First-principles data

crystal	symmetry	case	theory	remark	result
L21 Fe2VSn	-	-	r2SCAN + SOC	-	orbital moments (spins along c, Fe) 0.050 μB; orbital moments (spins along a, Fe) 0.053 μB
I4/mmm CaO2(001) on Pnma Cs2S(100)	-	-	r2SCAN+rVV10 with HSE06 band edges	this method missed its lab check	conduction offset (film less substrate) 0.10 eV
Sm2Ti2O5S2	I4/mmm	N replacing S	r2SCAN with HSE06 band edges	further charges may be stable	classical barrier to nonradiative capture (electron capture at charge 0) 0.26 eV
Au3Zn/In2AsP(001) contact	-	-	r2SCAN with HSE06 band edges	this method failed its lab check	electron barrier 0.05 eV
Ni4Rh3Ir2	C2/m	-	r2SCAN + SOC	-	magnetic anisotropy field 17 T
V4NiRu5	P4/mmm	-	r2SCAN	-	magnon bandwidth 481 meV
amorphous Sb5Se72Te23	-	-	r2SCAN+rVV10	-	formation energy 0.058 eV/atom
CuCdAlTe3	Cm	-	GW (G0W0@r2SCAN)	-	calculated band gap 1.67 eV
Ba2Ir3AuSn4	P-4m2	197Au Mössbauer spectrum	r2SCAN	-	quadrupole splitting (Au) 1.61 mm/s; field gradient Vzz (Au) 15.2 ×10²¹ V/m²; field gradient's asymmetry (Au) 0.00
CuAuSb2	Amm2	-	r2SCAN	-	field gradient Vzz (Au) 15.8 ×10²¹ V/m²; field gradient's asymmetry (Au) 0.01
LiAuSn	P6_3/mmc	-	r2SCAN	-	field gradient Vzz (Au) 19.4 ×10²¹ V/m²; field gradient's asymmetry (Au) 0.00; quadrupole coupling size (Au) 256 MHz; highest NQR line (Au) 128 MHz
NaAuGeTe3	P21/m	-	r2SCAN+rVV10	-	field gradient Vzz (Au) 26.7 ×10²¹ V/m²; field gradient's asymmetry (Au) 0.25